Simulation summary

We ran PET-MAD-S 1.6 (machine-learned potential) on ordered Hf0.5Ti0.5Rh3In2 (Amm2, no. 38) (-2% (001) biaxial strain) (remark: doubtful: it relaxed to a cell whose proportions differ from the given one's by over 8%) and found that its energy relative to the unstrained cell is 10.91 meV/atom and its mean in-plane stress, positive in tension is -5.518 GPa.